{"formula": "rutile hafnium dioxide", "sg": "No. 136", "xc": "PW91", "E_f [eV/atom]": -3.64, "lab value": "HfO2 (monoclinic, P21/c): formation enthalpy -1113 kJ/mol (298 K)"}
{"formula": "Nb3RuCN2", "sg": "I4mm", "case": "at 4 GPa", "xc": "PBEsol", "atomic volume [Å3/atom]": 11.5}